Computed values

CsAlGeO4 (P21), (001) surface; r²SCAN; ionisation energy: 5.69 eV
monoclinic CaSi2O5, (1 0 0) facet; r²SCAN; ionisation energy: 6.82 eV
RbCuZrS3 (P21/m), (001) surface; r²SCAN; ionisation energy: 1.44 eV
lanthanum copper oxyselenide (P4/nmm, No. 129), (1 0 2) facet; r²SCAN; ionisation energy: 3.65 eV
β-InSe (P63/mmc), (0001) surface; r2SCAN+rVV10; ionisation energy: 5.94 eV
BeSi3As2 (I-4m2, No. 119), (0 0 1) facet; r²SCAN; ionisation energy: 4.92 eV
ZnLa2O4 (I4/mmm, No. 139), (1 0 3) facet; r²SCAN; ionisation energy: 4.76 eV
Ti3Al3La5O18 (P-1, No. 2), (0 1 1) facet; r²SCAN; ionisation energy: 6.31 eV
WAgBa3O6F (P21, No. 4), (0 0 1) facet; r²SCAN; ionisation energy: 3.28 eV
WAcN3 (R3c, No. 161), (11-20) facet; r²SCAN; ionisation energy: 5.01 eV
AlMgAsTe (Pca21, No. 29), (0 1 0) facet; r2SCAN+rVV10; ionisation energy: 5.45 eV
Nb3O4N2 (P42/n, No. 86), (1 0 0) facet; r²SCAN; ionisation energy: 5.03 eV
calcium thioaluminate (I422, No. 97), (1 0 0) facet; r²SCAN; ionisation energy: 6.84 eV
SnO5S (C2/c, No. 15), (1 1 0) facet; r²SCAN; ionisation energy: 7.98 eV
Ba2PI (R-3m, No. 166), (10-14) facet; r2SCAN+rVV10; ionisation energy: 3.44 eV
strontium nickelate (Pnma, No. 62), (0 1 1) facet, spin polarisation off; r²SCAN; ionisation energy: 4.47 eV